{"compound": "In2Ga2NSb3", "space_group": "P3m1", "method": "LAK", "density of states within about 0.2 eV of the Fermi level [states/eV per atom]": 0.131}